Simulation summary

* arsenopyrite-type cobalt diantimonide, +2% equibiaxial strain in (001): GGA-PBEsol density of states within about 0.4 eV of the Fermi level 0.302 states/eV per atom, energy relative to the unstrained cell 11.56 meV/atom, mean in-plane stress, positive in tension 4.691 GPa
* orthorhombic IrNi₅Cu₂Al₈ intermetallic (Cmmm, orthorhombic), -1% equibiaxial strain in (001): GGA-PBEsol density of states within about 0.4 eV of the Fermi level 0.353 states/eV per atom, energy relative to the unstrained cell 2.604 meV/atom, mean in-plane stress, positive in tension -3.538 GPa